PBEsol+DMFT predicts that the (001) surface of FePt3Ga (C2/c) (6.6 Å film) has a largest screened d-shell local moment in the paramagnetic phase of 2.926 μB and an instantaneous d-shell moment (maximum over sites) of 3.061 μB. DFT (r2SCAN) gives Cl on the Te site (ClTe) in a sheet of ZrTe (zirconium monotelluride) (on 1 of 18 sublattice sites) a unit-cell edge length a of 3.771 Å, a thickness between the outermost atoms of 4.377 Å, an average nearest-neighbor distance at the 5-coordinate dopant site of 2.773 Å and a relative change in area per atom of -0.763 %.